| Formula | Space group | Functional | Result |
|---|---|---|---|
| SbOSe | C2/m | r2SCAN+rVV10 | magnetic moment 0.0 μB per atom |
| Au3GdO6 | R-3, no. 148 | r2SCAN | density 9.85 g/cm³; energy above competing phases 126 meV/atom; cohesive energy 4.11 eV/atom |